First-principles data

When CdNiIn6V8O32 (P2/m) is calculated with r2SCAN+U, the incompressibility is 87 GPa.
When In₁₉Se₁₈ (P3̄m1, No. 164) is calculated with r2SCAN+rVV10, the ρ is 5.11 g/cc, the atomisation energy per atom is 3.25 eV/atom and the D(EF) is 0.161 per eV per atom.